First-principles data

According to PBEsol+DMFT, a Mn4AlSnC2(11-20) slab (space group P-6m2) (7.3-Å-thick slab) (remark: not the ground state) has a largest lasting moment of a d shell in the paramagnet of 2.692 μB and a largest instantaneous moment of a d shell of 3.054 μB.

According to OFR2, silver on the tungsten site (Ag(W)) in MnP-type tungsten phosphide (space group Pnma) (substituted fraction x = 1/16) (remark: doubtful: it includes the strain energy of another functional's geometry) has a substitution energy of 2.0 eV.

According to r2SCAN-L, Hf substituting for Ti (6-fold site) in Ti5CuSb2 (space group I4/mcm) (5% Hf) has a density of states within about 0.4 eV of the Fermi level of 1.145 states/eV per atom.

According to r²SCAN, a CoCuSn2(10-10) slab (space group P-3m1) (6.9-Å-thick slab) has a mean distance to the nearest neighbour of 2.496 Å, a distance between the film's outermost nuclei of 5.410 Å and a shortest distance between two atoms of 2.480 Å.

According to HSE06, a neutral silicon vacancy (V(Si)) in Ge2Si (space group P31m) (periodic cell with 36 atoms) (remark: doubtful) has a net spin moment of the cell of 2 μB.

According to r²SCAN, cadmium on the indium site (Cd(In)) in Mg5ZnIn2 (space group C2/m) (substituted fraction x = 1/8) has a lattice constant a of 6.232 Å, a lattice constant b of 6.230 Å, a lattice constant c of 9.279 Å, a mean distance from the doped site to its 12 nearest neighbours of 3.135 Å and a change in volume per atom of -0.586 %.

At the PBEsol+DMFT level, hafnium on the titanium site (Hf(Ti)) in TiTaCr4 (space group F-43m) (substituted fraction x = 1/4) shows a largest lasting moment of a d shell in the paramagnet of 0.187 μB and a largest instantaneous moment of a d shell of 1.979 μB.

At the LDA level, a (100)-oriented film of Ba2As (thickness ≈ 10 Å) shows a density of states within about 0.2 eV of the Fermi level of 0.692 states/eV per atom.

According to HSE06, KSrSb (space group P63/mmc) has a calculated smallest direct gap of 1.063 eV.

According to HSE06, indium on the aluminum site (In(Al)) (next to 6 Al, 2 Cu, 4 Ni and 2 Pt) in PtNi2Cu3Al6 (space group I4mm) (with 4.17% indium) has a density of states within about 0.4 eV of the Fermi level of 0.214 states/eV per atom.

According to PBEsol, Zr2CuZn6 (space group P-3m1) has a density of states within about 0.2 eV of the Fermi level of 0.562 states/eV per atom.

At the PBEsol level, Hf4SeS (space group Amm2) shows a volume of 20 Å³ per atom.

According to r²SCAN, the (010) surface of TlGeI3 (space group Pnma) (8.6 Å film) has a surface energy of 0.1 J/m².

According to PBEsol, Cr3Rh4 (space group C2/m) has a bulk modulus of 277 GPa.

According to HSE06, a neutral titanium vacancy (V(Ti)) (site 2 of 2) in Ti6ZnBi (space group P-6m2) (relative to the pure elements, supercell of 24 atoms) (remark: doubtful: it includes the strain energy of another functional's geometry) has a formation energy of 1.5 eV.

According to PBEsol, RbSnCl2I (space group P21/m) has a formation energy of -1.3 eV per atom.